Computed values

1. C (space group Fd-3m), Al on C's site, charge +1, 2 unpaired electrons, no free-carrier scattering, 1e20 defects/cm³: r2SCAN + T-matrix and Boltzmann transport (remark: this method missed its lab check on dopants that give free carriers; leaves out scattering by the defect's spin or reorientation; rough, as its spin state depends on the k-points; sensitive to a small gap between the defect's levels) phonon thermal conductivity at room temperature with the defect's mass mismatch but unchanged force constants 1090 W/(m K), κ_lat at room temperature with the defect modeled as a pure force-constant perturbation 718 W/(m K)
2. wurtzite ZnO (space group P6_3mc, no. 186), substitutional Ta impurity at the Zn site, charge +3, no free-carrier scattering, averaged over directions: PBEsol (partly with r2SCAN force constants) + T-matrix and Boltzmann transport (remark: the same calculation in r2SCAN missed its lab check on dopants that give free carriers; the defect's scattering is probably a little low) κ_L at room temperature with 1 × 10¹⁷ defects/cm³ 46.2 W/(m K), κ_ph (T = 300 K, n_def = 1 × 10¹⁸ cm⁻³) 45.0 W/(m K), k_L (300 K, defect conc. 1e19 cm⁻³) 37.6 W/(m K), lattice thermal conductivity (LTC) with 1 × 10^20 defects/cm^3 at room temperature 19.4 W/(m K), lattice thermal conductivity at room temperature for a defect concentration of 1 × 10²¹ cm⁻³ 6.26 W/(m K)
3. wurtzite GaN (space group P6_3mc, no. 186), substitutional Fe impurity at the Ga site, neutral, 5 unpaired electrons, 1e20 defects/cm³, averaged over directions: PBEsol (partly with r2SCAN force constants) + T-matrix and Boltzmann transport (remark: the same calculation in r2SCAN missed its lab check; leaves out scattering by the defect's spin or reorientation) phonon thermal conductivity at room temperature with the defect's mass mismatch but unchanged force constants 208 W/(m K), κ_lat at room temperature with the defect modeled as a pure force-constant perturbation 195 W/(m K)
4. α-Ga2O3, substitutional P impurity at the O site, charge -1, no free-carrier scattering, 1e20 defects/cm³, averaged over directions: HSE06 (partly with r2SCAN force constants) + T-matrix and Boltzmann transport (remark: the same calculation in r2SCAN missed its lab check on dopants that give free carriers) phonon thermal conductivity at room temperature with the defect's mass mismatch but unchanged force constants 14.7 W/(m K)
5. alpha-Al2O3 (space group R-3c), Sn on Al's site, charge -1, no free-carrier scattering, 1e20 defects/cm³, averaged over directions: r2SCAN + T-matrix and Boltzmann transport (remark: this method missed its lab check on dopants that give free carriers; the defect's scattering is probably a little low; may not be converged in the phonon mesh) lattice thermal conductivity at room temperature with a boundary scattering length of 20 nm 10.3 W/(m K), lattice thermal conductivity at room temperature with a boundary scattering length of 100 nm 15.5 W/(m K), lattice thermal conductivity at room temperature with a boundary scattering length of 1000 nm 21.8 W/(m K)
6. zinc-blende AlP (space group F-43m, no. 216), substitutional Zr impurity at the Al site, charge +1, no free-carrier scattering: PBEsol (partly with r2SCAN force constants) + T-matrix and Boltzmann transport (remark: the same calculation in r2SCAN missed its lab check on dopants that give free carriers; the defect's scattering is probably a little low; from a small supercell, whose images affect the defect strongly) κ_L at room temperature with 1 × 10¹⁷ defects/cm³ 82.1 W/(m K), κ_ph (T = 300 K, n_def = 1 × 10¹⁸ cm⁻³) 78.1 W/(m K), k_L (300 K, defect conc. 1e19 cm⁻³) 62.8 W/(m K), lattice thermal conductivity (LTC) with 1 × 10^20 defects/cm^3 at room temperature 35.9 W/(m K), lattice thermal conductivity at room temperature for a defect concentration of 1 × 10²¹ cm⁻³ 13.2 W/(m K)
7. 4H-SiC (space group P6_3mc, no. 186), substitutional Ir impurity at the C site, 4H polytype, quasi-cubic (k) C site, charge +1, no free-carrier scattering, 1e20 defects/cm³: r2SCAN + T-matrix and Boltzmann transport (remark: this method missed its lab check on dopants that give free carriers; the defect's scattering is probably a little low) lattice thermal conductivity perpendicular to the c axis at room temperature 140 W/(m K), κ_L ∥ c at room temperature 123 W/(m K)
8. zinc-blende InP, substitutional W impurity at the In site, charge +1, 2 unpaired electrons, no free-carrier scattering: r2SCAN + T-matrix and Boltzmann transport (remark: this method missed its lab check on dopants that give free carriers; the defect's scattering is probably a little low; leaves out scattering by the defect's spin or reorientation) κ_L at room temperature with 1 × 10¹⁷ defects/cm³ 64.1 W/(m K), κ_ph (T = 300 K, n_def = 1 × 10¹⁸ cm⁻³) 63.4 W/(m K), k_L (300 K, defect conc. 1e19 cm⁻³) 57.5 W/(m K), lattice thermal conductivity (LTC) with 1 × 10^20 defects/cm^3 at room temperature 35.0 W/(m K), lattice thermal conductivity at room temperature for a defect concentration of 1 × 10²¹ cm⁻³ 14.6 W/(m K)
9. BN (space group F-43m), As on B's site, neutral: r2SCAN + T-matrix and Boltzmann transport (remark: this method missed its lab check) κ_L at room temperature with 1 × 10¹⁷ defects/cm³ 809 W/(m K), κ_ph (T = 300 K, n_def = 1 × 10¹⁸ cm⁻³) 767 W/(m K), k_L (300 K, defect conc. 1e19 cm⁻³) 577 W/(m K), lattice thermal conductivity (LTC) with 1 × 10^20 defects/cm^3 at room temperature 254 W/(m K), lattice thermal conductivity at room temperature for a defect concentration of 1 × 10²¹ cm⁻³ 79.0 W/(m K)
10. ZnInGaO4 (space group R3m), Nb on Ga's site, ordered model, charge +2, no free-carrier scattering, 1e20 defects/cm³, averaged over directions: HSE06 (partly with r2SCAN force constants) + T-matrix and Boltzmann transport (remark: the same calculation in r2SCAN missed its lab check on dopants that give free carriers; the defect's scattering is probably a little low; the real, disordered material conducts heat much less well) κ_lat at room temperature with the defect modeled as a pure force-constant perturbation 23.0 W/(m K)
11. zinc-blende GaAs, interstitial H, charge -1, no free-carrier scattering: PBEsol (partly with r2SCAN force constants) + T-matrix and Boltzmann transport (remark: the same calculation in r2SCAN missed its lab check on dopants that give free carriers; the defect's scattering is probably a little low; from a small supercell, whose images affect the defect strongly) κ_L at room temperature with 1 × 10¹⁷ defects/cm³ 35.9 W/(m K), κ_ph (T = 300 K, n_def = 1 × 10¹⁸ cm⁻³) 35.2 W/(m K), k_L (300 K, defect conc. 1e19 cm⁻³) 31.1 W/(m K), lattice thermal conductivity (LTC) with 1 × 10^20 defects/cm^3 at room temperature 20.0 W/(m K), lattice thermal conductivity at room temperature for a defect concentration of 1 × 10²¹ cm⁻³ 8.81 W/(m K)
12. diamond cubic Si (space group Fd-3m, no. 227), substitutional Mo atom, neutral, 2 unpaired electrons, 1e20 defects/cm³: PBEsol (partly with r2SCAN force constants) + T-matrix and Boltzmann transport (remark: the same calculation in r2SCAN missed its lab check; leaves out scattering by the defect's spin or reorientation; from a small supercell, whose images affect the defect strongly) lattice thermal conductivity at room temperature with a boundary scattering length of 20 nm 11.1 W/(m K), lattice thermal conductivity at room temperature with a boundary scattering length of 100 nm 19.8 W/(m K), lattice thermal conductivity at room temperature with a boundary scattering length of 1000 nm 29.8 W/(m K)
13. wurtzite AlN, substitutional Ba impurity at the Al site, charge -1, no free-carrier scattering, 1e20 defects/cm³, averaged over directions: HSE06 (partly with r2SCAN force constants) + T-matrix and Boltzmann transport (remark: the same calculation in r2SCAN missed its lab check on dopants that give free carriers; the defect's scattering is probably a little low; from a small supercell, whose images affect the defect strongly) κ_lat at room temperature with the defect modeled as a pure force-constant perturbation 131 W/(m K)
14. zinc-blende AlAs (space group F-43m, no. 216), substitutional F impurity at the As site, charge +2, F relaxed off the site, no free-carrier scattering, 1e20 defects/cm³: PBEsol (partly with r2SCAN force constants) + T-matrix and Boltzmann transport (remark: the same calculation in r2SCAN missed its lab check on dopants that give free carriers; the defect's scattering is probably a little low) κ_lat at room temperature with the defect modeled as a pure force-constant perturbation 20.7 W/(m K)
15. β-Si3N4, substitutional La impurity at the Si site, charge -1, La relaxed off the site, like an interstitial beside a vacancy, no free-carrier scattering, 1e20 defects/cm³, averaged over directions: r2SCAN + T-matrix and Boltzmann transport (remark: this method missed its lab check on dopants that give free carriers; the defect's scattering is probably a little low; this method makes the pure crystal's conductivity far too high) κ_lat at room temperature with the defect modeled as a pure force-constant perturbation 74.3 W/(m K)
16. c-In2O3, substitutional Pd impurity at the In site, S6-symmetric In site, charge +1, no free-carrier scattering: PBEsol (partly with r2SCAN force constants) + T-matrix and Boltzmann transport (remark: the same calculation in r2SCAN missed its lab check on dopants that give free carriers; the defect's scattering is probably a little low) κ_L at room temperature with 1 × 10¹⁷ defects/cm³ 12.8 W/(m K), κ_ph (T = 300 K, n_def = 1 × 10¹⁸ cm⁻³) 12.8 W/(m K), k_L (300 K, defect conc. 1e19 cm⁻³) 12.7 W/(m K), lattice thermal conductivity (LTC) with 1 × 10^20 defects/cm^3 at room temperature 12.1 W/(m K), lattice thermal conductivity at room temperature for a defect concentration of 1 × 10²¹ cm⁻³ 9.16 W/(m K)